First-principles data

DFT-r2SCAN predicts that Zn3CoSc2 [R-3m, rhombohedral] (remark: metallic, and in good metals electrons carry most of the heat) has a bulk over shear modulus of 1.71, a longitudinal sound speed of 5.42 km/s, a transverse sound speed of 3.11 km/s, a mean sound speed of 3.45 km/s, a Debye temperature of 410 K and a minimum lattice thermal conductivity of 1.0 W/(m K).
DFT-r2SCAN gives PtRuV2 [C2/m, monoclinic] (remark: metallic, and in good metals electrons carry most of the heat) a bulk over shear modulus of 2.28, a longitudinal sound speed of 5.62 km/s, a transverse sound speed of 2.96 km/s, a mean sound speed of 3.30 km/s, a Debye temperature of 411 K and a minimum lattice thermal conductivity of 1.1 W/(m K).
r2SCAN+rVV10 gives AuSbTe [P21/c, monoclinic] a bulk over shear modulus of 2.80, a longitudinal sound speed of 2.38 km/s, a transverse sound speed of 1.17 km/s, a mean sound speed of 1.32 km/s, a Debye temperature of 127 K and a minimum lattice thermal conductivity of 0.28 W/(m K).
DFT-r2SCAN predicts that Rh2HfMg [P4/mmm, tetragonal] (remark: metallic, and in good metals electrons carry most of the heat) has a bulk over shear modulus of 2.11, a longitudinal sound speed of 4.86 km/s, a transverse sound speed of 2.62 km/s, a mean sound speed of 2.92 km/s, a Debye temperature of 345 K and a minimum lattice thermal conductivity of 0.88 W/(m K).
DFT-r2SCAN predicts that Zn2IrLa2 [C2/m, monoclinic] (remark: metallic, and in good metals electrons carry most of the heat) has a bulk over shear modulus of 3.01, a longitudinal sound speed of 3.28 km/s, a transverse sound speed of 1.57 km/s, a mean sound speed of 1.77 km/s, a Debye temperature of 183 K and a minimum lattice thermal conductivity of 0.43 W/(m K).
DFT-r2SCAN gives WAlYO6 [P-31c, trigonal] a bulk over shear modulus of 2.11, a longitudinal sound speed of 6.69 km/s, a transverse sound speed of 3.61 km/s, a mean sound speed of 4.03 km/s, a Debye temperature of 527 K and a minimum lattice thermal conductivity of 1.5 W/(m K).
r2SCAN+U gives SrYCr2O8 [F222] a bulk over shear modulus of 2.97, a longitudinal sound speed of 6.19 km/s, a transverse sound speed of 2.98 km/s, a mean sound speed of 3.35 km/s, a Debye temperature of 414 K and a minimum lattice thermal conductivity of 1.2 W/(m K).
DFT-r2SCAN gives Mg2Y3La [P4/mmm, tetragonal] (remark: metallic, and in good metals electrons carry most of the heat) a bulk over shear modulus of 1.69, a longitudinal sound speed of 3.99 km/s, a transverse sound speed of 2.29 km/s, a mean sound speed of 2.55 km/s, a Debye temperature of 243 K and a minimum lattice thermal conductivity of 0.49 W/(m K).
DFT-r2SCAN gives IrGd6O12 [R-3, rhombohedral] a bulk over shear modulus of 2.22, a longitudinal sound speed of 5.36 km/s, a transverse sound speed of 2.84 km/s, a mean sound speed of 3.18 km/s, a Debye temperature of 392 K and a minimum lattice thermal conductivity of 1.1 W/(m K).
r2SCAN+rVV10 predicts that C6H4CuN2O10 [C2/c, monoclinic] has a bulk over shear modulus of 2.01, a longitudinal sound speed of 4.30 km/s, a transverse sound speed of 2.35 km/s, a mean sound speed of 2.62 km/s, a Debye temperature of 368 K and a minimum lattice thermal conductivity of 1.1 W/(m K).
DFT-r2SCAN gives AlZn2Au4Cu [R-3m, rhombohedral] (remark: metallic, and in good metals electrons carry most of the heat) a bulk over shear modulus of 5.89, a longitudinal sound speed of 3.57 km/s, a transverse sound speed of 1.33 km/s, a mean sound speed of 1.51 km/s, a Debye temperature of 180 K and a minimum lattice thermal conductivity of 0.56 W/(m K).
r2SCAN+rVV10 predicts that LaAuS2 [P21/m] has a bulk over shear modulus of 2.45, a longitudinal sound speed of 3.12 km/s, a transverse sound speed of 1.60 km/s, a mean sound speed of 1.80 km/s, a Debye temperature of 177 K and a minimum lattice thermal conductivity of 0.39 W/(m K).
r2SCAN+U predicts that Mn3TeO8 [P1, triclinic] has a bulk over shear modulus of 2.13, a longitudinal sound speed of 7.24 km/s, a transverse sound speed of 3.89 km/s, a mean sound speed of 4.35 km/s, a Debye temperature of 594 K and a minimum lattice thermal conductivity of 1.8 W/(m K).
DFT-r2SCAN gives InNi3Te2 [I4/mmm, tetragonal] (remark: metallic, and in good metals electrons carry most of the heat) a bulk over shear modulus of 2.19, a longitudinal sound speed of 4.15 km/s, a transverse sound speed of 2.21 km/s, a mean sound speed of 2.47 km/s, a Debye temperature of 273 K and a minimum lattice thermal conductivity of 0.66 W/(m K).
DFT-r2SCAN gives CrMo8 [I4/mmm, tetragonal] (remark: metallic, and in good metals electrons carry most of the heat) a bulk over shear modulus of 1.98, a longitudinal sound speed of 6.44 km/s, a transverse sound speed of 3.53 km/s, a mean sound speed of 3.94 km/s, a Debye temperature of 473 K and a minimum lattice thermal conductivity of 1.2 W/(m K).
r2SCAN+U gives orthorhombic CrLuO3 a bulk over shear modulus of 1.97, a longitudinal sound speed of 6.46 km/s, a transverse sound speed of 3.55 km/s, a mean sound speed of 3.96 km/s, a Debye temperature of 536 K and a minimum lattice thermal conductivity of 1.6 W/(m K).
r2SCAN+rVV10 predicts that Cd4Te2SeS [I-42m, tetragonal] has a bulk over shear modulus of 3.54, a longitudinal sound speed of 3.50 km/s, a transverse sound speed of 1.59 km/s, a mean sound speed of 1.79 km/s, a Debye temperature of 170 K and a minimum lattice thermal conductivity of 0.38 W/(m K).
DFT-r2SCAN predicts that cubic AlPt3 (remark: metallic, and in good metals electrons carry most of the heat) has a bulk over shear modulus of 2.47, a longitudinal sound speed of 4.70 km/s, a transverse sound speed of 2.41 km/s, a mean sound speed of 2.70 km/s, a Debye temperature of 328 K and a minimum lattice thermal conductivity of 0.88 W/(m K).
DFT-r2SCAN predicts that NdMn2Ge2 [I4/mmm] (remark: metallic, and in good metals electrons carry most of the heat) has a bulk over shear modulus of 1.49, a longitudinal sound speed of 4.74 km/s, a transverse sound speed of 2.82 km/s, a mean sound speed of 3.13 km/s, a Debye temperature of 349 K and a minimum lattice thermal conductivity of 0.81 W/(m K).
DFT-r2SCAN predicts that PtSr2Ba [Cc, monoclinic] (remark: metallic, and in good metals electrons carry most of the heat) has a bulk over shear modulus of 1.73, a longitudinal sound speed of 2.61 km/s, a transverse sound speed of 1.49 km/s, a mean sound speed of 1.66 km/s, a Debye temperature of 139 K and a minimum lattice thermal conductivity of 0.25 W/(m K).
DFT-r2SCAN gives Rh2NiHf [P4/mmm, tetragonal] (remark: metallic, and in good metals electrons carry most of the heat) a bulk over shear modulus of 2.08, a longitudinal sound speed of 5.24 km/s, a transverse sound speed of 2.83 km/s, a mean sound speed of 3.16 km/s, a Debye temperature of 387 K and a minimum lattice thermal conductivity of 1.0 W/(m K).
DFT-r2SCAN gives Pt9MnTi2 [P4/mmm, tetragonal] (remark: metallic, and in good metals electrons carry most of the heat) a bulk over shear modulus of 2.33, a longitudinal sound speed of 4.68 km/s, a transverse sound speed of 2.45 km/s, a mean sound speed of 2.74 km/s, a Debye temperature of 330 K and a minimum lattice thermal conductivity of 0.87 W/(m K).
DFT-r2SCAN gives Ga3Ru4Ta [I4/mmm, tetragonal] (remark: metallic, and in good metals electrons carry most of the heat) a bulk over shear modulus of 2.06, a longitudinal sound speed of 5.84 km/s, a transverse sound speed of 3.17 km/s, a mean sound speed of 3.54 km/s, a Debye temperature of 437 K and a minimum lattice thermal conductivity of 1.2 W/(m K).
DFT-r2SCAN gives Sr5Ag2Zn [I4/mcm] (remark: metallic, and in good metals electrons carry most of the heat) a bulk over shear modulus of 2.04, a longitudinal sound speed of 3.03 km/s, a transverse sound speed of 1.65 km/s, a mean sound speed of 1.84 km/s, a Debye temperature of 166 K and a minimum lattice thermal conductivity of 0.32 W/(m K).
DFT-r2SCAN predicts that BiIn2Au4Sb [I4/mmm, tetragonal] (remark: metallic, and in good metals electrons carry most of the heat) has a bulk over shear modulus of 6.66, a longitudinal sound speed of 2.80 km/s, a transverse sound speed of 0.99 km/s, a mean sound speed of 1.12 km/s, a Debye temperature of 116 K and a minimum lattice thermal conductivity of 0.32 W/(m K).
DFT-r2SCAN gives Zn2Pt2CaBa [P-3m1, trigonal] (remark: metallic, and in good metals electrons carry most of the heat) a bulk over shear modulus of 2.73, a longitudinal sound speed of 3.40 km/s, a transverse sound speed of 1.69 km/s, a mean sound speed of 1.89 km/s, a Debye temperature of 198 K and a minimum lattice thermal conductivity of 0.46 W/(m K).
DFT-r2SCAN predicts that AlAg2Ba2 [C2/c, monoclinic] (remark: metallic, and in good metals electrons carry most of the heat) has a bulk over shear modulus of 2.39, a longitudinal sound speed of 2.85 km/s, a transverse sound speed of 1.48 km/s, a mean sound speed of 1.65 km/s, a Debye temperature of 158 K and a minimum lattice thermal conductivity of 0.33 W/(m K).
r2SCAN+rVV10 gives ZrF4·3H2O [P-1, triclinic] a bulk over shear modulus of 2.11, a longitudinal sound speed of 4.68 km/s, a transverse sound speed of 2.52 km/s, a mean sound speed of 2.81 km/s, a Debye temperature of 404 K and a minimum lattice thermal conductivity of 1.3 W/(m K).
DFT-r2SCAN gives Pt2PdTi5 [P-4m2, tetragonal] (remark: metallic, and in good metals electrons carry most of the heat) a bulk over shear modulus of 2.37, a longitudinal sound speed of 5.33 km/s, a transverse sound speed of 2.77 km/s, a mean sound speed of 3.10 km/s, a Debye temperature of 369 K and a minimum lattice thermal conductivity of 0.97 W/(m K).
DFT-r2SCAN gives LaSc3Zn4 [P4/mmm] (remark: metallic, and in good metals electrons carry most of the heat) a bulk over shear modulus of 2.00, a longitudinal sound speed of 4.60 km/s, a transverse sound speed of 2.52 km/s, a mean sound speed of 2.81 km/s, a Debye temperature of 305 K and a minimum lattice thermal conductivity of 0.72 W/(m K).
r2SCAN+rVV10 predicts that C14H24Br3CoN4 [P-1, triclinic] has a bulk over shear modulus of 1.97, a longitudinal sound speed of 3.62 km/s, a transverse sound speed of 1.99 km/s, a mean sound speed of 2.22 km/s, a Debye temperature of 314 K and a minimum lattice thermal conductivity of 0.95 W/(m K).
DFT-r2SCAN predicts that BiMg5La6 [Cmmm, orthorhombic] (remark: metallic, and in good metals electrons carry most of the heat) has a bulk over shear modulus of 1.90, a longitudinal sound speed of 3.54 km/s, a transverse sound speed of 1.97 km/s, a mean sound speed of 2.20 km/s, a Debye temperature of 207 K and a minimum lattice thermal conductivity of 0.42 W/(m K).